Computed values

Within HSE, Ag1 F6 Mn1 (I4/mmm) is found to have a calculated minimum direct energy gap of 2.17 eV.
Within HSE, K3 Sb1 Te6 Y2 (C2/m) is found to have a calculated minimum direct energy gap of 2.57 eV, a calculated fundamental gap including spin–orbit effects of 2.31 eV and a calculated min. direct gap (incl. SOC) of 2.38 eV.
Ca3 Cl8 Fe1 (C222) was studied in r2SCAN+U+rVV10, where its calculated minimum direct energy gap equals 3.44 eV.
Within HSE, Tl2CeU2S6 (C2/m) is found to have a calculated minimum direct energy gap of 0.78 eV.
Ag1 Sb1 Sn1 Te3 (P2_1/m) was studied in HSE, where its calculated minimum direct energy gap equals 0.92 eV, its calculated fundamental gap including spin–orbit effects equals 0.51 eV and its calculated min. direct gap (incl. SOC) equals 0.82 eV.
Within HSE, NaLiHgSe2 (C2/m) is found to have a calculated minimum direct energy gap of 1.47 eV, a calculated fundamental gap including spin–orbit effects of 1.42 eV and a calculated min. direct gap (incl. SOC) of 1.42 eV.
Within HSE, Mg1 Sn1 Te2 (P3m1) is found to have a calculated minimum direct energy gap of 1.83 eV, a calculated fundamental gap including spin–orbit effects of 1.53 eV and a calculated min. direct gap (incl. SOC) of 1.66 eV.
Within r2SCAN+rVV10, aleksite (PbBi2Te2S2) is found to have a calculated minimum direct energy gap of 0.63 eV and a calculated fundamental gap including spin–orbit effects of 0.09 eV.
Within HSE, Ag1 Al1 Fr2 I6 (Fm-3m) is found to have a calculated minimum direct energy gap of 0.82 eV, a calculated fundamental gap including spin–orbit effects of 0.50 eV and a calculated min. direct gap (incl. SOC) of 0.50 eV.
Ba2 F9 Zn2 (Pnma) was studied in HSE, where its calculated minimum direct energy gap equals 0.18 eV.
F5 Mn1 (P2_1) was studied in HSE, where its calculated minimum direct energy gap equals 2.19 eV.
Ag1 K1 Na1 P1 (P2_1/m) was studied in r2SCAN+rVV10, where its calculated minimum direct energy gap equals 1.57 eV.